First-principles data

CoSbO4 in C2/c, monoclinic | DFT (r2SCAN) | mean distance from Co to its 6 nearest neighbours: 2.062 Å